Simulation summary

At the r2SCAN, Reuss's bound at 300 K level, TmRh₃B₂ (space group P6/mmm, No. 191) shows a Reuss bulk modulus KR at room temperature (r2SCAN) of 219.8 GPa. According to r2SCAN, Reuss's bound at 300 K, TaOsAl (space group P4/nmm) has a Reuss bulk modulus KR at room temperature (r2SCAN) of 233.2 GPa.